{"compound": "(100)-oriented tetragonal Rh3In surface", "space_group": "I4/mmm", "system": "3.9 Å thin film", "method": "HSE06 hybrid DFT", "calculated electronic band gap [eV]": 0.00}